Calculated properties

Calculations on triclinic In7Re(BO3)8 (P-1) with DFT-r2SCAN yield a bulk modulus of 179 GPa.
With DFT-r2SCAN, we obtain for orthorhombic ZrTiRh (Amm2) a bulk modulus of 148 GPa.
Calculations on hexagonal SrPdC4 (P6/mmm) with DFT-r2SCAN yield a volume per atom of 15.4 Å³ per atom.
With DFT-r2SCAN, we obtain for tetragonal Na2ZnGeO4 (I-4) a net magnetic moment μ of 0.00 μB/atom.
Calculations on an orthorhombic CaNd2Os3Si9(110) slab (Cmmm) with DFT-r2SCAN yield a work function φ of 3.39 eV.
Calculations on triclinic AgZn3GaS5 (P1) with DFT-r2SCAN yield a bulk modulus of 74 GPa.
Calculations on the point defect H_i in trigonal Be3B7N7Te3 (P-3) with the study of a defect (r2SCAN+rVV10, against HSE06's band edges) yield a ΔH_f of the defect at E_F = E_VBM + E_g/2 in its most favorable growth limit of 1.74 eV.
With DFT-HSE06, we obtain for rock-salt lanthanum phosphide (Fm-3m) a calculated energy gap of 0.13 eV.